DFT results

We ran PBEsol on a (110) film of PdZnAl (about 8 Å thick, with Ag for the outermost Zn) and found that its vacuum work function is 4.43 eV.
When a (11-20)-oriented CoNiGeSi₃ surface [R3m] (slab thickness = 5.8 Å) is calculated with r²SCAN+SOC, the vacuum work function is 4.90 eV.
When a (100)-oriented Pt₂GeSi surface [Pmma] (slab thickness = 7.3 Å) is calculated with r2SCAN, the vacuum work function is 5.00 eV.
We ran PW91 on a nanosheet of VSnS₄ [C2/m] (1L nanosheet) and found that its vacuum work function is 5.99 eV.
When the (100) surface of IrCoNiSi6 [Imm2] (3.8 Å film) is calculated with PBE, the vacuum work function is 4.57 eV.
When a (111)-oriented surface of PdTe₂ (palladium ditelluride) [Pa-3] (slab thickness = 11.4 Å) is calculated with r2SCAN, the vacuum work function is 5.14 eV.
When a (100)-oriented HfTiN surface [Pmn2₁] (slab thickness = 4.7 Å) is calculated with PBE, the vacuum work function is 3.47 eV.
We ran PBE on the (100) surface of D023 ZrAl3 [I4/mmm] (4.0 Å film) and found that its vacuum work function is 3.92 eV. Measurements on ZrAl3 (phase not stated) find a work function of 3.31 eV (1400 K, approximate).